Computed values

When a pair made of a N-on-O substitution and a missing O atom in baddeleyite (zirconium(IV) oxide) (charge state +1, at two O sites coordinated by 3 Zr at 2.05–2.16 Å and 4 Zr at 2.15–2.27 Å, respectively) is calculated with r²SCAN, the mean QTAIM charge q(Zr) of 2 atoms 1.9 Å from the centre of the defect is 2.56 e, the mean QTAIM charge q(O) of 2 atoms 2.7 Å from the centre of the defect is -1.33 e, the QTAIM charge of a single Zr atom 2.7 Å away from the defect centre is 2.64 e, the mean QTAIM charge q(O) of 3 atoms 2.9 Å from the centre of the defect is -1.34 e, the mean QTAIM charge q(O) of 2 atoms 3.0 Å from the centre of the defect is -1.33 e and the QTAIM charge of a single Zr atom 3.2 Å away from the defect centre is 2.63 e.